Computed values

According to PET-MAD-S 1.6 (machine-learned potential), a neutral Al-on-In antisite in Zr2Pd2Ag2InAl (P-4m2) (32-atom supercell, referenced to the pure elements) has an E_f of -0.15 eV. At the HSE06 level, a neutral vacancy on the Co sublattice in La7YCo3 (P3) (33-atom supercell, referenced to the pure elements) (remark: doubtful: it includes the strain energy of another functional's geometry) shows an E_f of -0.63 eV. According to rVV10, a neutral Co-on-Te antisite in CoTeBr (C2/m) (36-atom supercell, referenced to the pure elements) (remark: doubtful) has an E_f of 2.59 eV. According to LDA, a neutral vacancy on the Ba sublattice (site 2 of 3) in Ba6In2O (P2_1/c) (36-atom supercell, referenced to the pure elements) (remark: doubtful: it includes the strain energy of another functional's geometry) has an E_f of 1.62 eV. According to r2SCAN, a neutral Cu-on-Ge antisite (site 2 of 3) in Ca2Cu3ZnGe4 (P-4m2) (30-atom supercell, referenced to the pure elements) has an E_f of 0.32 eV. At the optB88-vdW level, neutral interstitial La in La10Sn4O3 (I4/mmm) (34-atom supercell, referenced to the pure elements) (remark: doubtful: it includes the strain energy of another functional's geometry) shows an E_f of 0.68 eV. According to rev-vdW-DF2, a neutral Hf vacancy in HfTi3C2N2 (Pmmm) (32-atom cell, from the pure elements) (remark: doubtful: it includes the strain energy of another functional's geometry) has an E_f of 7.21 eV. According to PBEsol, a neutral vacancy on the Ni sublattice in Ta5Ni4P4 (P-1) (26-atom supercell, referenced to the pure elements) has an E_f of 1.14 eV.